{"formula": "decomposition of adsorbed HN(CH3)2 to adsorbed N(CH3)2 and adsorbed H on silicon-terminated tetragonal MoSi2(112) with 14.5 extra silicon atoms preadsorbed per square nanometer", "case": "simulation cell of 1.24 nm² in the surface plane", "xc": "r2SCAN+rVV10//rev-vdW-DF2", "remark": "the same calculation in rev-vdW-DF2 missed its lab check on clean surfaces' barriers; the layer is metastable", "reverse barrier height, Eb,rev, from products at infinite separation on the surface [eV]": 1.32, "transition-state energy relative to the gas-phase reactant [eV]": -0.78, "transition-state destabilization relative to the clean surface, both energies referenced to the gas (positive = less stable) [eV]": -0.30}
{"formula": "Ni3Si", "sg": "Pm-3m, #221", "case": "randomly distributed substitutional Si on Ni sites, concentration 8% on the nickel sublattice, 5.8 per 100 sites overall", "xc": "GGA-PBEsol", "Fermi-level DOS per atom [states/(eV atom)]": 0.62}
{"formula": "Cu(100) with a terrace I coverage of 1.0 nm⁻²", "case": "etch step *CuI + *I → CuI2(g) (the Cu is an adatom, and takes I from the terrace), lateral cell area of 1.01 nm²", "xc": "RPBE//r2SCAN+rVV10", "remark": "not checked against measurements; a higher saddle may lie on the way", "barrier height [eV]": 0.12, "reverse activation barrier relative to the adsorbed products [eV]": 0.03}
{"formula": "FSG (SiOF) with 7 at.% F (modeled as Si36F8O68)", "case": "reaction Si-O + HF → Si-F + H-O of one molecule with one Si-O bond, in the pre-reactive complex for attack at Si in 4-fold O coordination, at a typical 1.63 Å bond to a leaving O that links 2 Si at an angle of 130°", "xc": "r2SCAN+rVV10", "remark": "the glass is a bond-switching model", "Si–O distance for the scissile bond (attacked to departing atom) [Å]": 1.62, "Si(attacked)–F(molecule) distance [Å]": 3.42, "distance of the transferred hydrogen atom from the molecule's fluorine atom [Å]": 0.97, "O(leaving)–H(transferred) distance [Å]": 2.92}
{"formula": "zincblende GaP", "case": "substitutional O on the P site (O_P), q = -1, n_def = 1 × 10²⁰ cm⁻³, no scattering by free carriers", "xc": "PBEsol (partly with r2SCAN force constants) + T-matrix and Boltzmann transport", "remark": "the same calculation in r2SCAN missed its lab check on dopants that give free carriers; from a small supercell, whose images affect the defect strongly", "average phonon-defect scattering rate at 0.5 THz due to the mass difference only [ns⁻¹]": 0.00050, "average phonon-defect scattering rate at 1 THz due to the mass difference only [ns⁻¹]": 0.0086, "average phonon-defect scattering rate at 1.5 THz due to the mass difference only [ns⁻¹]": 0.051, "average phonon-defect scattering rate at 2 THz due to the mass difference only [ns⁻¹]": 0.22, "average phonon-defect scattering rate at 3 THz due to the mass difference only [ns⁻¹]": 2.1}
{"formula": "NiAl", "sg": "Pm-3m, #221", "case": "substitutional Zn on the Al site (Zn_Al)", "xc": "r²SCAN", "remark": "not checked against measurements", "Zn impurity formation energy, referenced to bulk Zn and bulk Al [eV]": 0.84}
{"formula": "Al5W", "sg": "P6322, #182", "case": "Al-on-W antisite (Al_W)", "xc": "PBEsol + dilute-defect thermodynamics with r2SCAN vibrations", "remark": "not checked against measurements", "log10 of the equilibrium defect concentration per lattice site at 400 °C in the stoichiometric crystal": -10.4, "lg cd at thermal equilibrium, 400 °C, +0.2 at.% Al off stoichiometry, cd per lattice site": -2.7, "lg cd at thermal equilibrium, 400 °C, +0.2 at.% W off stoichiometry, cd per lattice site": -18.5}
{"formula": "non-crystalline In–Ga–Zn oxide with [In]:[Ga]:[Zn] = 5:1:3", "case": "O atom (neighbours Ga at 1.85 Å (which has 5 O), In at 2.12 Å (5 O), In at 2.12 Å (4 O); 3.27 Å from the defect) at an O vacancy (charge +1; the missing O was bonded to 3 In and 1 Zn; nearest metals In at 1.9 Å, In at 2.1 Å, In at 2.7 Å, Zn at 2.7 Å and In at 3.6 Å)", "xc": "r²SCAN", "remark": "not checked against measurements; a learned potential made the glass; it may ionize in a larger cell; this form is never the stable one in HSE06", "isotropic component of the ¹⁷O hyperfine tensor [MHz]": -37.3, "smallest-magnitude principal component of the oxygen-17 hyperfine interaction [MHz]": -27.1, "principal value of A(¹⁷O) with the second-largest magnitude [MHz]": -27.2, "largest-magnitude principal component of the oxygen-17 hyperfine interaction [MHz]": -57.6}
{"formula": "(111)-cut slab of cubic ZrO2 (P-43m) with 5 cationic layers and vacuum on both sides", "case": "at +1.5% biaxial strain, bare, held to its symmetry", "xc": "r2SCAN+rVV10", "remark": "the same calculation in HSE06 missed its lab check; keeps its phase only while its symmetry is held; the k-mesh can miss a band edge", "bulk-referenced IP of the surface with the higher vacuum energy [eV]": 7.51, "bulk-based ionization potential (IP) of the surface with lower E_vac [eV]": 7.43}
{"formula": "gas-phase reaction CH3N(CH3)CH2CHCH2 → HN(CH3)2 + CH2CCH2", "xc": "RPBE//PBE0-D3(BJ)", "remark": "not checked against measurements", "enthalpy of reaction at 298 K [kJ mol⁻¹]": 71.5}
{"formula": "a-InGaZnO4 obtained at a quenching rate of 3 K ps⁻¹", "case": "Zn atom (with a share of the trapped electrons; neighbours O at 1.89 and 1.95 Å; nearest metal Ga at 2.34 Å; 2.74 Å from the defect) at interstitial H (charge -1; as a hydroxyl; nearest metals Ga at 2.4 Å, Zn at 2.5 Å, Ga at 2.5 Å, Zn at 2.7 Å and Zn at 2.8 Å)", "xc": "HSE06 ΔSCF on r2SCAN geometries", "remark": "not checked against measurements; a learned potential made the glass; it may ionize in a larger cell; metals trap two of the electrons, and in HSE06 such forms are almost never as stable as charge +1; includes a lasting rearrangement of the glass; without the cell's charged background, about 0.2 eV higher per unit of positive charge", "core-electron binding energy shift ΔCEBE of Zn 2p from the Zn mean in the defect-free film [eV]": -0.27}
{"formula": "otherwise H-saturated Si(001)(2×1)", "case": "reaction Si2H6(g) → Si2H5* + H* (dissociative adsorption) at the two atoms of one dimer (bare Ge and bare Ge), 2.36 nm² slab cell", "xc": "RPBE//r2SCAN+rVV10", "remark": "not checked against measurements", "binding energy before reaction (negative if bound) [eV]": 0.18, "reaction energy relative to the separated reactants [eV]": -1.05}
{"formula": "gaseous SnCl2I2", "case": "name: dichlorodiiodotin", "xc": "CCSD(T)//ωB97X-D3(BJ)", "remark": "not checked against measurements", "vertical IE [eV]": 10.00, "AIE [eV]": 9.69, "adiabatic EA [eV]": 2.65}
{"formula": "Pd2Ga", "sg": "Pnma, #62", "case": "crystal structure from r2SCAN, cell edges b, a, c in order of increasing length", "xc": "r²SCAN", "Sharvin conductance per unit area through the (111) plane [×10¹⁵ S/m²]": 0.596}
{"formula": "H2O2-induced Ge–Ge bond oxidation in a GeH2(OH)-GeH3 cluster modeling elemental Ge under aqueous conditions", "case": "3 additional explicit water molecules, 1 M etchant, single-step oxidation, alternative to the lowest pathway found", "xc": "ωB97M-V/SMD//B3LYP-D4", "remark": "this method missed its lab check; probably too high, as this functional overestimates saddles with a long O-O bond; ωB97M-V's barriers for Ge and SiGe are far above those from measured etch rates", "overall free-energy barrier ΔG‡ (25 °C, largest climb from the reactants or any earlier minimum) [kJ mol⁻¹]": 171.9}
{"formula": "bixbyite In2O3", "sg": "Ia-3", "case": "N on O's site next to N on O's site, in its lowest form at each charge", "xc": "DD-r2SCAN", "remark": "the supercell may bias an open shell's anisotropy; not checked against measurements", "lowest principal value of the force dipole tensor at defect charge q = +1, Fermi level at the top of the valence band (positive when it dilates the crystal) [eV]": -1.7, "intermediate principal value of the elastic dipole tensor (positive = expansive) for charge state +1, Fermi level at the VBM [eV]": 5.6, "P1 in the +1 charge state for EF = Ev (elastic dipole principal values ordered P1 ≥ P2 ≥ P3, positive for dilatation of the crystal) [eV]": 9.5}